When an O atom (neighbours Ga at 1.87 Å (which has 5 O), Zn at 1.96 Å (4 O), In at 2.10 Å (5 O)) in low-density amorphous InGaZnO₄ (5.24 g/cm³) (defect-free, quenched sample 4, 1 eV broadening, energy scale calibrated to ZnO's measured peak) is calculated with LAK with a full core hole on r2SCAN geometries (remark: not checked against measurements; a learned potential made the glass), the O K-edge absorption intensity at the top of peak 1 of 3 (as a cross section) is 1.05 Mb, the O K-edge XAS peak cross-section (peak 2 of 3) is 0.75 Mb and the σ_abs at the 3rd of 3 O K-edge peaks is 0.42 Mb.
When the mean spectrum of 8 random O atoms in amorphous Ga₂O₃ (defect-free, quenched sample 4, 1 eV broadening, energy scale calibrated to ZnO's measured peak) is calculated with r2SCAN with a full core hole (remark: not checked against measurements; a learned potential made the glass), the O K-edge absorption intensity at the top of peak 1 of 2 (as a cross section) is 1.27 Mb and the O K-edge XAS peak cross-section (peak 2 of 2) is 0.77 Mb.